DFT results

crystal	symmetry	system	functional	D(E) averaged from about 0.4 eV below to about 0.4 eV above EF [states/eV per atom]
Ni1 Rh2 W1	No. 139	-	r2SCAN meta-GGA	0.886
Al1 Cu2 In1 V2	No. 99	superlattice period 1 + 1	rSCAN	0.537
Sn1 Te1	No. 194	-	TASK	0.121
S2 Ta1	No. 166	-	DFT-LDA	0.476